DFT results

PET-OMAD-S (machine-learned potential) gives CsInBr2 (C2/c) a V/N of 40.4 Å3/atom.
r2SCAN predicts that Sn substituting for Ta in D022 TaPd3 (I4/mmm) (20% Sn) has an electronic density of states near the Fermi level (within about 0.4 eV) of 0.387 states/eV per atom.